DFT results

La2SiO4Se(010) slab (No. 57), top layer La, then 2 O | r²SCAN | filled surface-state position with respect to the VB maximum 0.14 eV | energy separation of unfilled surface states below the conduction-band bottom 0.64 eV | half the trace of the surface stress tensor (tensile positive) -0.7 N/m
CsB3O5 (cesium triborate) (No. 19), (011)-oriented surface, top layer O, then CsB | r²SCAN | filled surface-state position with respect to the VB maximum 1.87 eV | half the trace of the surface stress tensor (tensile positive) -0.4 N/m
Y2O2(SO4) (C2/c), (20-1) surface, ending in 2 O over O | r²SCAN | filled surface-state position with respect to the VB maximum 0.34 eV | energy separation of unfilled surface states below the conduction-band bottom 0.21 eV | half the trace of the surface stress tensor (tensile positive) 2.6 N/m
In3GaO6 (R-3), (11-20) surface, ending in In over O | r²SCAN | filled surface-state position with respect to the VB maximum 0.42 eV | half the trace of the surface stress tensor (tensile positive) -0.4 N/m
TiO(SO4) (titanium(IV) oxysulfate) (No. 62), (101)-oriented surface, top layer O, then 2 O and S | r²SCAN | filled surface-state position with respect to the VB maximum 0.80 eV | energy separation of unfilled surface states below the conduction-band bottom 0.13 eV | half the trace of the surface stress tensor (tensile positive) 1.8 N/m
ZrGe2O6(11-1) slab (No. 15), top layer O, then Ge | r²SCAN | filled surface-state position with respect to the VB maximum 0.64 eV | half the trace of the surface stress tensor (tensile positive) 0.0 N/m
Zn3(BO3)(PO4) (Cm), (010) surface, ending in half a plane of Zn over BO2 | r²SCAN | filled surface-state position with respect to the VB maximum 0.59 eV | half the trace of the surface stress tensor (tensile positive) -0.7 N/m
ZnScRhO4(001) slab (No. 74), top layer a half-occupied layer of Rh2O4, then Zn | r²SCAN | filled surface-state position with respect to the VB maximum 0.44 eV | energy separation of unfilled surface states below the conduction-band bottom 0.32 eV | half the trace of the surface stress tensor (tensile positive) -0.2 N/m